Calculated properties

* a-Si:H with 10 at.% H (H12Si108 model), reaction Si-H + HCl → Si-Cl + H2 of one molecule with one Si-H bond, at one 1.49 Å bond picked for a low transition state, with the attacked Si bonded to H at 1.49, Si at 2.40, Si at 2.44 and Si at 2.47 Å, and the leaving H to 1 Si: PBE0-D3(BJ) on r2SCAN+rVV10 geometries (remark: a learned potential made the glass) calculated gap of the cell at Γ (before the molecule comes) 2.33 eV, calculated gap of the cell at Γ (with the molecule beside it, before it reacts) 2.33 eV, calculated gap of the cell at Γ (in the product) 2.29 eV
* densified vitreous SiO2, reaction Si-O + H2 → Si-H + H-O of one molecule with one Si-O bond, at one 1.62 Å bond picked as typical, with the attacked Si bonded to 4 O, and the leaving O to 2 Si at an angle of 137° to the bond: PBE0-D3(BJ) on r2SCAN+rVV10 geometries (remark: the glass is a bond-switching model) calculated gap of the cell at Γ (before the molecule comes) 8.19 eV, calculated gap of the cell at Γ (with the molecule beside it, before it reacts) 8.23 eV, calculated gap of the cell at Γ (at the transition state) 6.94 eV, calculated gap of the cell at Γ (in the product) 7.88 eV
* Si52N56H16 supercell representing Si-rich amorphous SiN:H with 13 at% H, reaction Si-Si + H2 → Si-H + H-Si of one molecule with one Si-Si bond, at one 2.37 Å bond picked as typical, with the attacked Si bonded to 1 H, 2 N and 1 Si, and the leaving Si to 2 N and 2 Si at angles of 105°, 115° and 124° to the bond: r2SCAN+rVV10 (remark: the glass is a bond-switching model) calculated gap of the cell at Γ (before the molecule comes) 2.51 eV, calculated gap of the cell at Γ (with the molecule beside it, before it reacts) 2.32 eV, calculated gap of the cell at Γ (in the product) 2.56 eV
* Nb2O5 with an amorphous structure, reaction Nb-O + HF → Nb-F + H-O of one molecule with one Nb-O bond, at one 3.99 Å bond picked for a low transition state, with the attacked Nb bonded to 6 O, and the leaving O to 2 Nb at angles of 55° and 167° to the bond: r2SCAN+rVV10 (remark: a learned potential made the glass) calculated gap of the cell at Γ (before the molecule comes) 3.06 eV
* ZrSiO4 with an amorphous structure, reaction Si-O + NH3 → Si-NH2 + H-O of one molecule with one Si-O bond, at one 1.67 Å bond picked for a low transition state, with the attacked Si bonded to 4 O, and the leaving O to 1 Si and 2 Zr at angles of 98° and 105° to the bond: r2SCAN+rVV10 (remark: a learned potential made the glass) calculated gap of the cell at Γ (before the molecule comes) 4.34 eV, calculated gap of the cell at Γ (with the molecule beside it, before it reacts) 4.19 eV, calculated gap of the cell at Γ (in the product) 4.34 eV
* hydrogenated amorphous SiC with 42 atomic percent hydrogen (simulated as Si40C44H60), reaction Si-C + CH3OH → Si-OCH3 + H-C of one molecule with one Si-C bond, at one 1.89 Å bond picked for a low product, with the attacked Si bonded to 4 C, and the leaving C to 1 H and 3 Si at angles of 84°, 113° and 116° to the bond: r2SCAN+rVV10 (remark: the glass is a bond-switching model) calculated gap of the cell at Γ (before the molecule comes) 3.16 eV, calculated gap of the cell at Γ (with the molecule beside it, before it reacts) 3.12 eV, calculated gap of the cell at Γ (at the transition state) 3.00 eV, calculated gap of the cell at Γ (in the product) 3.20 eV
* HfAl2O5 with an amorphous structure, reaction Hf-O + HCl → Hf-Cl + H-O of one molecule with one Hf-O bond, at one 2.11 Å bond picked as typical, with the attacked Hf bonded to 7 O, and the leaving O to 2 Al and 1 Hf at angles of 100° and 101° to the bond: PBE0-D3(BJ) on r2SCAN+rVV10 geometries (remark: a learned potential made the glass; the molecule falls apart with no barrier; the attacked bond doesn't fully break) calculated gap of the cell at Γ (in the product) 6.26 eV
* Y2O3 with an amorphous structure, reaction Y-O + H2 → Y-H + H-O of one molecule with one Y-O bond, at one 2.28 Å bond picked for a low product, with the attacked Y bonded to 6 O, and the leaving O to 4 Y at angles of 89°, 100° and 134° to the bond: PBE0-D3(BJ) on r2SCAN+rVV10 geometries (remark: a learned potential made the glass) calculated gap of the cell at Γ (before the molecule comes) 6.05 eV, calculated gap of the cell at Γ (with the molecule beside it, before it reacts) 6.21 eV
* LaAlO3 with an amorphous structure, reaction Al-O + CH3OH → Al-OCH3 + H-O of one molecule with one Al-O bond, at one 1.78 Å bond picked for a low transition state and for a low product, with the attacked Al bonded to 4 O, and the leaving O to 3 Al and 1 La at angles of 91°, 92° and 175° to the bond: PBE0-D3(BJ) on r2SCAN+rVV10 geometries (remark: a learned potential made the glass) calculated gap of the cell at Γ (before the molecule comes) 6.04 eV, calculated gap of the cell at Γ (with the molecule beside it, before it reacts) 6.09 eV
* amorphous InGaZnO4, reaction Ga-O + H2O → Ga-OH + H-O of one molecule with one Ga-O bond, at one 1.84 Å bond picked as typical, with the attacked Ga bonded to 4 O, and the leaving O to 2 Ga and 1 Zn at angles of 118° and 122° to the bond: r2SCAN+rVV10 (remark: a learned potential made the glass) calculated gap of the cell at Γ (before the molecule comes) 1.32 eV, calculated gap of the cell at Γ (with the molecule beside it, before it reacts) 1.29 eV
* ZnSnO3 with an amorphous structure, reaction Zn-O + H2O → Zn-OH + H-O of one molecule with one Zn-O bond, at one 1.99 Å bond picked as typical, with the attacked Zn bonded to 4 O, and the leaving O to 4 Zn at angles of 90°, 109° and 113° to the bond: PBE0-D3(BJ) on r2SCAN+rVV10 geometries (remark: a learned potential made the glass) calculated gap of the cell at Γ (before the molecule comes) 3.16 eV, calculated gap of the cell at Γ (with the molecule beside it, before it reacts) 3.10 eV, calculated gap of the cell at Γ (at the transition state) 2.95 eV
* amorphous Ga2O3, reaction Ga-O + HCl → Ga-Cl + H-O of one molecule with one Ga-O bond, at one 1.79 Å bond picked for a low transition state and for a low product, with the attacked Ga bonded to 4 O, and the leaving O to 2 Ga at an angle of 103° to the bond: PBE0-D3(BJ) on r2SCAN+rVV10 geometries (remark: a learned potential made the glass; the molecule falls apart with no barrier; the attacked bond doesn't fully break) calculated gap of the cell at Γ (in the product) 4.37 eV
* amorphous Si36O75H6 cell representing SiO2 with one OH per six silicon atoms, reaction Si-O + H2S → Si-SH + H-O of one molecule with one Si-O bond, at one 1.61 Å bond picked for a low transition state, with the attacked Si bonded to 4 O, and the leaving O to 2 Si at an angle of 140° to the bond: PBE0-D3(BJ) on r2SCAN+rVV10 geometries (remark: the glass is a bond-switching model) calculated gap of the cell at Γ (before the molecule comes) 8.32 eV, calculated gap of the cell at Γ (with the molecule beside it, before it reacts) 6.43 eV, calculated gap of the cell at Γ (in the product) 6.94 eV
* Ta2O5 with an amorphous structure, reaction Ta-O + HCl → Ta-Cl + H-O of one molecule with one Ta-O bond, at one 1.87 Å bond picked as typical, with the attacked Ta bonded to 6 O, and the leaving O to 2 Ta at an angle of 135° to the bond: PBE0-D3(BJ) on r2SCAN+rVV10 geometries (remark: a learned potential made the glass; the molecule splits at another bond first; the attacked bond doesn't fully break) calculated gap of the cell at Γ (in the product) 5.14 eV
* Si4O5N2 with an amorphous structure, reaction Si-N + HBr → Si-Br + H-N of one molecule with one Si-N bond, at one 1.73 Å bond picked as typical, with the attacked Si bonded to 2 O and 2 N, and the leaving N to 3 Si at angles of 107° and 129° to the bond: PBE0-D3(BJ) on r2SCAN+rVV10 geometries (remark: a learned potential made the glass) calculated gap of the cell at Γ (before the molecule comes) 6.73 eV, calculated gap of the cell at Γ (with the molecule beside it, before it reacts) 6.73 eV
* As2Se3 with an amorphous structure, reaction Se-Se + H2 → Se-H + H-Se of one molecule with one Se-Se bond, at one 2.37 Å bond picked for a low transition state, with the attacked Se bonded to 1 Se and 1 As, and the leaving Se to 1 Se and 1 As at an angle of 86° to the bond: PBE0-D3(BJ) on r2SCAN+rVV10 geometries (remark: a learned potential made the glass) calculated gap of the cell at Γ (before the molecule comes) 2.40 eV, calculated gap of the cell at Γ (with the molecule beside it, before it reacts) 2.39 eV, calculated gap of the cell at Γ (at the transition state) 2.42 eV, calculated gap of the cell at Γ (in the product) 2.41 eV
* CaMgSi2O6 with an amorphous structure, reaction Si-O + HF → Si-F + H-O of one molecule with one Si-O bond, at one 1.62 Å bond picked for a low transition state, with the attacked Si bonded to 4 O, and the leaving O to 1 Si and 2 Mg at angles of 110° and 120° to the bond: PBE0-D3(BJ) on r2SCAN+rVV10 geometries (remark: a learned potential made the glass; the attacked bond doesn't fully break) calculated gap of the cell at Γ (in the product) 6.54 eV
* La2Si2O7 with an amorphous structure, reaction Si-O + HF → Si-F + H-O of one molecule with one Si-O bond, at one 1.64 Å bond picked for a low product, with the attacked Si bonded to 4 O, and the leaving O to 1 Si and 2 La at angles of 96° and 108° to the bond: PBE0-D3(BJ) on r2SCAN+rVV10 geometries (remark: a learned potential made the glass; the highest of 2 saddles; a higher saddle may lie on the way) calculated gap of the cell at Γ (at the transition state) 6.65 eV
* Zr2Al2O7 with an amorphous structure, reaction Zr-O + HCl → Zr-Cl + H-O of one molecule with one Zr-O bond, at one 2.17 Å bond picked for a low transition state and for a low product, with the attacked Zr bonded to 7 O, and the leaving O to 1 Al and 2 Zr at angles of 99° and 138° to the bond: PBE0-D3(BJ) on r2SCAN+rVV10 geometries (remark: a learned potential made the glass) calculated gap of the cell at Γ (before the molecule comes) 5.81 eV
* amorphous SiOCN with 11 at.% H (Si40O40N18C10H14 model), reaction Si-O + HCl → Si-Cl + H-O of one molecule with one Si-O bond, at one 1.62 Å bond picked as typical, with the attacked Si bonded to 3 O and 1 N, and the leaving O to 2 Si at an angle of 120° to the bond: PBE0-D3(BJ) on r2SCAN+rVV10 geometries (remark: the glass is a bond-switching model) calculated gap of the cell at Γ (before the molecule comes) 6.67 eV, calculated gap of the cell at Γ (with the molecule beside it, before it reacts) 6.68 eV
* amorphous SiOₓ with x = 1.75 (modelled as Si40O70), reaction Si-O + HBr → Si-Br + H-O of one molecule with one Si-O bond, at one 1.65 Å bond picked for a low transition state, with the attacked Si bonded to 3 O and 1 Si, and the leaving O to 2 Si at an angle of 135° to the bond: PBE0-D3(BJ) on r2SCAN+rVV10 geometries (remark: the glass is a bond-switching model) calculated gap of the cell at Γ (before the molecule comes) 6.54 eV, calculated gap of the cell at Γ (with the molecule beside it, before it reacts) 6.54 eV, calculated gap of the cell at Γ (at the transition state) 6.32 eV, calculated gap of the cell at Γ (in the product) 6.60 eV
* SnO2 with an amorphous structure, reaction Sn-O + CH3OH → Sn-OCH3 + H-O of one molecule with one Sn-O bond, at one 1.93 Å bond picked for a low transition state, with the attacked Sn bonded to 5 O, and the leaving O to 2 Sn at an angle of 141° to the bond: PBE0-D3(BJ) on r2SCAN+rVV10 geometries (remark: a learned potential made the glass; the attacked bond doesn't fully break) calculated gap of the cell at Γ (at the transition state) 3.29 eV, calculated gap of the cell at Γ (in the product) 3.15 eV
* GeO2 with an amorphous structure, reaction Ge-O + CH3OH → Ge-OCH3 + H-O of one molecule with one Ge-O bond, at one 1.76 Å bond picked as typical, with the attacked Ge bonded to 4 O, and the leaving O to 2 Ge at an angle of 116° to the bond: PBE0-D3(BJ) on r2SCAN+rVV10 geometries (remark: a learned potential made the glass; the highest of 2 saddles; a higher saddle may lie on the way) calculated gap of the cell at Γ (at the transition state) 5.79 eV
* GeSe2 with an amorphous structure, reaction Ge-Se + NH3 → Ge-NH2 + H-Se of one molecule with one Ge-Se bond, at one 2.37 Å bond picked for a low transition state, with the attacked Ge bonded to 4 Se, and the leaving Se to 2 Ge at an angle of 101° to the bond: PBE0-D3(BJ) on r2SCAN+rVV10 geometries (remark: a learned potential made the glass) calculated gap of the cell at Γ (before the molecule comes) 2.39 eV, calculated gap of the cell at Γ (with the molecule beside it, before it reacts) 2.38 eV, calculated gap of the cell at Γ (in the product) 2.34 eV